Calculated properties

When an O atom (bonded to 1 In and 2 Zn; 2.82 Å from the defect) at an O vacancy with one H 3.1 Å away (charge -1; as H on metal; the missing O was bonded to 1 In, 1 Ga and 2 Zn; the metals nearest to the vacant site are In at 1.7 Å, In at 2.1 Å, Zn at 2.2 Å, Ga at 2.7 Å and Zn at 3.2 Å) in amorphous InGaZnO_x (In/Ga/Zn molar ratio 1/1/2) is calculated with r2SCAN (remark: such values missed their lab check; a learned potential made the glass; metals trap two of the electrons, and in HSE06 such forms are almost never as stable as charge +1; includes a lasting rearrangement of the glass), the quadrupole coupling C_Q of ¹⁷O is 4.12 MHz and the field-gradient asymmetry η is 0.55.
We ran RPBE on a single Os adatom on Pt(100) (remark: the same calculation in r2SCAN+rVV10 missed its lab check on metal adatoms; the adatom is metastable, as it's lower once it enters or rearranges the surface) and found that its adsorption energy from the free atom (negative if bound) is -5.775 eV.
We ran r2SCAN+rVV10 on the band of the C-C stretch of CH bonded to two C and Ru (the 3rd highest in wavenumber of 4 such; one mode per cell) at the reacting site after the step RuCp2 → Ru(C5H5)* + C5H5* on Ru(0001) surface with a (2×2) overlayer of O in hcp hollows at 0.25 ML coverage (in-plane cell area of 1.0 nm²) (remark: such values missed their lab check in r2SCAN+rVV10; the product may have lower forms) and found that its harmonic wavenumber is 1125 cm-1 and its harmonic wavenumber with D in place of H is 1067 cm-1.
We ran r2SCAN on HSE06 geometries on a substitutional Y impurity at the Zr site paired with a substitutional Hf impurity at the Zr site in monoclinic ZrO2 (charge +1, spin 1, about C1 symmetry, nucleus: O with 2 Zr at 2.12 to 2.14 Å, 1 O at 2.26 Å and 1 Y at 2.26 Å, 2.65 Å from the atom with the most spin) (remark: in a test radical the isotropic part was over 25% off the all-electron value) and found that its isotropic ¹⁷O hyperfine coupling a is -42.3 MHz and its axial ¹⁷O hyperfine coupling b (A∥ = a + 2b) is -36.0 MHz.
When a substitutional Tc impurity at the Si site in β-Si3N4 (net magnetization 1 μB (q = -2), 0 μB (q = -3), metastable geometry for q = -2) is calculated with HISS (remark: one charge is never the lowest (negative U)), the mass-weighted displacement ΔQ between the charge states (-2/-3) is 1.60 amu^½ Å and the largest displacement of an atom between the charge states (-2/-3) is 0.13 Å.
When Ba/Ta co-substituted Pca2₁ HfO2 (Ba on 3.12% of cation sites, Ta on 6.25% of cation sites) (fully relaxed, one Hf29Ta2BaO64 special quasirandom structure (SQS), single-domain, x_1 along the long axis and x_3 along P, with P referenced to fluorite) is calculated with HSE06 (remark: not checked against measurements), the elastic constant C44 is 93 GPa, the elastic constant C55 is 84 GPa and the elastic constant C66 is 126 GPa.
We ran RPBE at r2SCAN's lattice on a substitutional Sc impurity at the Al site paired with a substitutional Be impurity at the Al site in wurtzite AlN (q = 0, point group C1) and found that its mean distance from Be to 3 N neighbours (for the defect's Be) is 1.706 Å.
When the cleavage of the In–N bond by HF in water for the In(NH2)2(NH3)-NHIn(NH2)2(NH3) cluster model of InN (3 additional explicit waters, etchant concentration 1 mol/L, via initial coordination of the entering group to the metal) is calculated with ωB97M-V/C-PCM//B3LYP-D4 (remark: this method missed its lab check; the change with temperature is unreliable; the metal has fewer neighbors than in many solids, so may react far more easily than its film; the metal may hold too few waters; ωB97M-V's barriers on metals are below measured ones; forms with a further bridge, which can be much lower, were left out), the log10 of the Eyring rate per bond in s⁻¹ (80 °C, 1 mol/L of etchant) is 6.1.
We ran r2SCAN on an In atom (bonded to 5 O; to 6 O without the defect; 2.45 Å from the defect) at an O vacancy (charge +2; the missing O was bonded to 4 In; nearest metals In at 2.3 Å, In at 2.5 Å, In at 2.6 Å, Zn at 3.2 Å and In at 3.4 Å) in amorphous InGaZnO_x (In/Ga/Zn molar ratio 4/2/3) (remark: such values missed their lab check, which had only other elements; a learned potential made the glass) and found that its quadrupole coupling C_Q of ¹¹⁵In is 232 MHz and its field-gradient asymmetry η is 0.28.
When a substitutional Ge impurity at the Si site paired with a substitutional F impurity at the O site in α-quartz SiO2 (P3_221) (lowest-energy structure taken separately for each charge) is calculated with DD-r2SCAN (remark: its two charges lie on unlike sites or axes; not checked against measurements), the transition level above valence band (0/-1) is 6.55 eV, the pressure coefficient of the transition level's height above the valence band (0/-1) is -98 meV/GPa and the pressure coefficient of the transition level's depth below the conduction band (0/-1) is 227 meV/GPa.
We ran r2SCAN on a H interstitial defect paired with a substitutional Na impurity at the Zn site in zinc-blende ZnS (F-43m) (charge 0, atom: Na with 6 S at 2.53 to 3.13 Å and 3 Zn at 2.84 Å, part of the defect) (remark: leaves out electrons in basins with no nucleus) and found that its Bader charge of Na (ground state) is 0.82 e.
We ran LAK on r2SCAN geometries on a Zn atom (bonded to 3 O and 1 H; to 4 O without the defect; 1.92 Å from the defect) at an O vacancy holding one H (charge -1; as H on metal; the missing O was bonded to 1 In, 2 Ga and 1 Zn; nearest metals Zn at 2.1 Å, In at 2.2 Å, Ga at 2.2 Å, Ga at 2.8 Å and Zn at 3.1 Å) in amorphous InGaZnO_x (In/Ga/Zn molar ratio 1/4/1) (remark: such values missed their lab check; a learned potential made the glass; it may ionize in a larger cell; metals trap two of the electrons, and in HSE06 such forms are almost never as stable as charge +1) and found that its quadrupole coupling C_Q of ⁶⁷Zn is 19.0 MHz.
We ran r2SCAN on Sb in solid solution in TaSi2 (P6_222) (chemical-potential range limited by precipitation of the pure elements or by vacancies forming spontaneously, without other compounds as competing phases) (remark: this method missed its lab check) and found that its equilibrium activation energy of diffusion by Si vacancies, from its most stable site (Ta-rich) is 1.83 eV and its equilibrium activation energy of diffusion by Si vacancies, from its most stable site (Si-rich) is 2.52 eV.
We ran HSE06 on a substitutional Zn impurity at the Ga site paired with a substitutional As impurity at the N site in wurtzite GaN (charge 0, spin 1/2, about Cs symmetry, nucleus: Ga with 3 N at 1.92 to 1.94 Å and 1 As at 2.28 Å, 2.28 Å from the atom with the most spin, mean of 2 alike) (remark: the isotropic part lacks core polarization) and found that its principal ⁶⁹Ga hyperfine value (smallest in size) is -33.0 MHz, its principal ⁶⁹Ga hyperfine value (middle in size) is -44.4 MHz and its principal ⁶⁹Ga hyperfine value (largest in size) is -45.6 MHz.
When the H interstitial at the SiO2/Si0.75Ge0.25(110) interface (Si0.75Ge0.25 strained to Si) (z = 4.3 Å into a-SiO2 (z = 0 at interface 1), nearest bonded atoms 1 Si at q = +1 and 1 Si at q = -1) is calculated with HSE06 (remark: one site in one model; its rebonding leaves an atom further out short of a bond; this method missed its lab check), the mass-weighted displacement ΔQ between the charge states (+1/-1) is 5.8 amu^½ Å.
When an O monovacancy paired with a substitutional Ga impurity at the Zn site in wurtzite ZnO (P6_3mc) (net magnetization 0 μB (q = +3), 1 μB (q = +2), metastable geometry for q = +2) is calculated with r2SCAN (remark: one charge is never the lowest (negative U); the pair isn't bound at some charges; from an extrapolated curve; such barriers missed their lab check, and real ones can be far lower), the classical capture barrier from the configuration-coordinate curves (electron capture at charge +3) is 0.04 eV, the Marcus capture barrier (electron capture at charge +3) is 0.07 eV and the Marcus capture barrier (hole capture at charge +2) is 0.00 eV.
We ran r2SCAN ΔSCF on r2SCAN+rVV10 geometries on a Co atom (in C11H10Co2O5; bonded to 4 C, and to 3 Al of the surface) of the adsorbed product of the step CCTBA → CO* + C11H10Co2O5* (CCTBA dissociates at its Co-C bond) on bare Al(111) (coverage 0.91 per nm²) (remark: not checked against measurements; the product may have lower forms; less sure for a transition metal in a compound) and found that its core-level Co 2p3/2 binding-energy shift (relative to Co bonded to 5 C and Co in gaseous CCTBA, after adding the adsorbate-free surface's work function) is -3.07 eV, its initial-state part of the Co 2p3/2 shift (relative to Co bonded to 5 C and Co in gaseous CCTBA, after adding the adsorbate-free surface's work function) is -0.80 eV and its final-state (screening) part of the Co 2p3/2 shift (relative to Co bonded to 5 C and Co in gaseous CCTBA, after adding the adsorbate-free surface's work function) is -2.27 eV.
When the etch step (*Ge)SiH(OH)2 + HF(g) + H2O(g) → *GeH + H2O(g) + SiHF(OH)2(g) (HF breaking the last Si-Ge back bond, with H2O as the proton's relay) on H/Ge(111) at a coverage of one H on every top-layer Ge atom (simulation cell of 1.25 nm²) is calculated with rev-vdW-DF2//r2SCAN+rVV10 (remark: r2SCAN+rVV10 missed its lab check on barriers), the activation barrier (from the adsorbed state) is 0.94 eV, the transition-state energy (relative to the separated reactants) is -0.15 eV and the reverse barrier (from the adsorbed products) is 1.55 eV.
When a substitutional La impurity at the Hf site paired with a substitutional Al impurity at the Zr site in HfZrO4 (Pc) (polar orthorhombic phase, Hf and Zr in alternate (001) planes, charge -2, atom: Al with 5 O at 1.81 to 2.01 Å, part of the defect) is calculated with PBEsol ΔSCF on r2SCAN geometries (remark: such values missed their lab check, which had only other elements), the core-level Al 2p binding-energy shift (relative to Al on Hf's site at charge -1) is -0.22 eV.
We ran r2SCAN+rVV10 on the reaction Mg-O + NH3 → Mg-NH2 + H-O of one molecule with one Mg-O bond in a-CaMgSi2O6 (one 1.97 Å Mg–O bond selected for low product energy, attacked Mg with 4 O neighbours, leaving O with 1 Si and 2 Mg neighbours at 112° and 125° to the bond) (remark: not checked against measurements; a learned potential made the glass; other bonds change too; the search is unsure in glasses with a metal) and found that its energy of the molecule beside the bond before it reacts (relative to the free gas and the empty glass) is -0.49 eV.
We ran LDA on Ce-doped antipolar orthorhombic Pbca ZrO2 with 12.5% of the cation sites occupied by Ce (epitaxially strained to the (001) plane of the polar phase at 0% biaxial strain, in its own lowest-energy orientation, single Zr28Ce4O64 SQS) (remark: not checked against measurements) and found that its computed band gap (counting any defect levels) is 2.20 eV.
When a substitutional Sb impurity at the Zn site in cubic ZnTe (spin state with total moment 1 μB for defect charge 0 and 0 μB for defect charge -1) is calculated with r2SCAN + one-dimensional multiphonon theory with HSE06 coupling (remark: one vibration describes it poorly; such values missed their lab check badly, and real capture can be far faster), the direct multiphonon capture cross-section at 300 K (electron capture at charge 0) is 8.2e-17 cm².
When an O atom (bonded to 4 Zn; 3.92 Å from the defect) at interstitial H (charge +1; as a hydroxyl; nearest metals Ga at 2.2 Å, Zn at 2.3 Å, Zn at 2.3 Å, Zn at 2.7 Å and Zn at 2.8 Å) in amorphous InGaZnO_x (In/Ga/Zn molar ratio 1/3/6) is calculated with r2SCAN (remark: such values missed their lab check; a learned potential made the glass; includes a lasting rearrangement of the glass), the quadrupole coupling C_Q of ¹⁷O is -2.96 MHz and the field-gradient asymmetry η is 0.86.
We ran binary-encounter-Bethe (BEB) theory on G0W0 levels//ωB97X-D3(BJ) on gaseous Ti(OMe)3(OSiMe3) (name: trimethoxo(trimethylsiloxo)titanium) (remark: not checked against measurements) and found that its peak total electron-impact ionization cross section is 33.1 Å² and its electron energy at the peak of the ionization cross section is 78 eV.
We ran RPBE//rev-vdW-DF2 on the surface reaction CH3NH_ads → CH3_ads + NH_ads on Ni2Al3(10-11), Al termination (remark: not checked against measurements) and found that its reaction energy (each species adsorbed separately) is -0.64 eV.
When a Ga atom (neighbours O at 1.84, 1.86 and 1.89 Å; H at 1.53 Å; nearest metal Zn at 2.85 Å; 1.53 Å from the defect) at an O vacancy with one H 3.9 Å away (charge -1; as H on metal; the missing O was bonded to 2 In and 1 Ga; the metals nearest to the vacant site are In at 1.6 Å, In at 2.0 Å, In at 2.9 Å, In at 3.5 Å and Ga at 3.5 Å) in InGaZnO4 (amorphous, low density, 5.24 g/cm³) is calculated with HSE06 ΔSCF on r2SCAN geometries (remark: not checked against measurements; a learned potential made the glass; metals trap two of the electrons, and in HSE06 such forms are almost never as stable as charge +1; without the cell's charged background, about 0.2 eV higher per unit of positive charge), the core-level Ga 2p binding-energy shift (relative to its element's mean in the defect-free film) is 0.29 eV.
We ran binary-encounter-Bethe (BEB) theory on G0W0 levels//ωB97X-D3(BJ) on gaseous Te(tBu)F (name: (tert-butyl)fluorotellurium) (remark: not checked against measurements) and found that its electron energy at the peak of the ionization cross section is 72 eV.
When a N interstitial defect in α-Bi2Te3 (under the most favourable growth conditions for the dopant, Δμ_N = -1.03 eV relative to the elemental phase) is calculated with r2SCAN+rVV10 with HSE06 band edges (remark: a lower state may be missing; not checked against measurements), the formation energy with Fermi level at valence band top (charge +1) is 4.06 eV, the formation energy with Fermi level at valence band top (charge 0) is 3.90 eV, the formation energy with Fermi level at valence band top (charge -1) is 4.00 eV, the formation energy with Fermi level at valence band top (charge -3) is 6.21 eV and the formation energy with Fermi level in mid gap is 3.57 eV.
We ran HSE06 on Ir on Al's site in α-Al2O3 (R-3c) (charge -1, spin 1/2, about C1 symmetry, nucleus: O with 3 Al at 1.83 to 2.00 Å and 1 Ir at 2.08 Å, 2.08 Å from the atom with the most spin) and found that its isotropic ¹⁷O hyperfine coupling a is -8.09 MHz, its axial ¹⁷O hyperfine coupling b (A∥ = a + 2b) is -1.96 MHz, its quadrupole coupling eQVzz/h of ¹⁷O is 2.92 MHz, its field-gradient asymmetry η is 0.89, its net spin on the atom (in its Voronoi cell) is 0.008 electrons and its net s spin on the atom (in its PAW sphere) is 0.001 electrons.
When an O atom (bonded to 1 In, 1 Ga and 1 Zn; 3.43 Å from the defect) at interstitial H (charge -1; as H on metal; nearest metals Ga at 1.5 Å, In at 2.3 Å, Ga at 3.4 Å, Ga at 3.7 Å and Zn at 3.8 Å) in amorphous In-Ga-Zn oxide (In:Ga:Zn = 3:2:1) is calculated with r2SCAN (remark: not checked against measurements; a learned potential made the glass; usually not the lowest form at this charge; includes a lasting rearrangement of the glass; without the cell's charged background, about 0.2 eV higher per unit of positive charge; with the core hole its sign may differ), the initial-state O 1s binding-energy shift (relative to its element's mean in the defect-free film) is -0.06 eV and the initial-state O 1s binding-energy shift (relative to the same atom without the defect) is 0.14 eV.
When interstitial H near the interface of amorphous La2O3 on amorphous HfO2 (3.8 Å into the amorphous HfO2 from interface 1, bonded to 1 O at charge +1, bonded to 2 Hf + 2 La at charge -1) is calculated with r2SCAN (remark: one site in one model; a metastable level in HSE06; its depth differs with its charge; the same calculation in HSE06 missed its lab check), the transition level above valence band of amorphous La2O3 (0/-1) is 0.54 eV.
We ran RPBE//r2SCAN+rVV10 on the etch reaction GaF3(s) + CH3SH(g) → GaF2(SCH3)(g) + HF(g) of bulk GaF3 (R-3c) (remark: only r2SCAN+rVV10 has a lab check's verdict) and found that its overall reaction energy per atom removed is 0.86 eV.